We ran r2SCAN on Y12ScC7 [R-3] and found that its bulk modulus B_0 is 74 GPa. When Ti6RuAl [C2/m] is calculated with r2SCAN, the bulk modulus B_0 is 129 GPa.